{"compound": "amorphous InGaZnO4 of low density (5.53 g/cm³)", "system": "In atom (bonded to 5 O at 2.04 to 2.39 Å), defect-free, quenched sample 5", "method": "r2SCAN with semicore states", "remark": "such values missed their lab check, which had only other elements; a learned potential made the glass", "indium-115 quadrupolar coupling C_Q [MHz]": 316}
{"compound": "AlH2(hfac) adsorbed on Al-terminated θ-CuAl2(001)", "system": "hfac: hexafluoroacetylacetonate", "method": "r2SCAN+rVV10//rev-vdW-DF2", "remark": "the same calculation in rev-vdW-DF2 missed its lab check", "adsorption energy (negative values indicate binding) [eV]": -3.02, "formation energy with Al(s), H₂O(g), CH₄(g), HF(g) and H₂(g) as reference species [eV]": 6.56}
{"compound": "amorphous In-Ga-O with In:Ga = 1:2", "system": "Ga atom (bonded to 4 O; to 5 O without the defect; 2.31 Å from the defect) at an O vacancy holding two H (charge 0; as two H on metals; the missing O was bonded to 4 Ga; nearest metals Ga at 1.6 Å, Ga at 2.1 Å, Ga at 2.3 Å, Ga at 2.3 Å and Ga at 3.2 Å)", "method": "LAK on r2SCAN geometries", "remark": "such values missed their lab check; a learned potential made the glass", "quadrupole interaction constant C_Q of the ⁷¹Ga nucleus [MHz]": 17.5}
{"compound": "uncovered (1̄11) face of HfO₂ in the monoclinic phase", "system": "one impact of a neutral 15 eV Ar atom, incident along the normal, on a line that passes 0.80 Å from O 1.2 Å below the top and 1.59 Å from Hf 1.2 Å below the top, slab at 0 K, at the moment of the greatest force on the projectile", "method": "PBEsol on r2SCAN geometries", "remark": "not checked against measurements; one trajectory, not a mean", "PE vs. resting slab + distant projectile [eV]": 8.28}